Within PET-OMat-S (machine-learned potential), tetragonal platinum palladium nickel silicide PtPd2NiSi2 [P-4m2, #115] (+0.75% biaxial strain parallel to (100)) is found to have a ΔE vs. the undeformed cell of 0.961 meV atom⁻¹ and a ⟨σ∥⟩ (tension positive) of 1.371 GPa.
cubic ordered Ta0.5Nb0.5W [F-43m, #216] was studied in PET-OMat-S (machine-learned potential), where its longitudinal wave velocity of the polycrystalline aggregate equals 4.550 km/s, its polycrystalline transverse sound velocity equals 2.092 km/s and its Debye temperature from elastic constants equals 272.6 K.
Al2ScInN4 [P2/m] was studied in WC, where its computed min. direct gap equals 1.864 eV.
Within PBEsol, rhombohedral zinc indium scandium oxide Zn3InScO6 [R3m, #160] is found to have a formation enthalpy of -1.92 eV/atom.